Task: estimate the r2SCAN on HSE06 geometries result for a pair made of a substitutional N impurity at the O site and a substitutional Sr impurity at the Hf site in o-HfO2 (Pca21) (charge 0, spin 1/2, on the O site with 3 Hf at a mean 2.10 Å, about C1 symmetry, nucleus: Hf with 6 O at 1.99 to 2.25 Å and 1 N at 2.16 Å, 2.16 Å from the atom with the most spin) (remark: the electron may be partly the host's own; the isotropic part lacks core polarization).
Answer: isotropic ¹⁷⁷Hf hyperfine coupling a -16.4 MHz and axial ¹⁷⁷Hf hyperfine coupling b (A∥ = a + 2b) -0.46 MHz